Calculated properties

- EuHfRh2 [#123]: r2SCAN meta-GGA sizes of spin moments (with spin-orbit coupling, Eu) 6.76 μB, net spin moment (with spin-orbit coupling) 6.88 μB per formula unit
- NiPt [#141]: r2SCAN meta-GGA sizes of spin moments (with spin-orbit coupling, Ni) 0.88 μB, sizes of spin moments (with spin-orbit coupling, Pt) 0.41 μB, net spin moment (with spin-orbit coupling) 1.21 μB per formula unit
- LuCr4Cm3O12 [#6]: r2SCAN+U sizes of spin moments (with spin-orbit coupling, Cr) 2.39 μB, sizes of spin moments (with spin-orbit coupling, Cm) 6.16 μB
- Zr2TiAuN [P4/mmm]: r2SCAN meta-GGA sizes of spin moments (with spin-orbit coupling, Ti) 0.48 μB